Computed values

According to r2SCAN ΔSCF, an O atom (neighbours Ga at 1.86 Å (which has 4 O), Ga at 1.87 Å (4 O), Ga at 2.05 Å (5 O), Zn at 2.17 Å (4 O)) in amorphous-phase InGaZnO$_4$ (defect-free, quenched sample 7) (remark: not checked against measurements; a learned potential made the glass) has a core-level O 1s binding-energy shift (relative to its element's mean in the defect-free film) of 0.73 eV.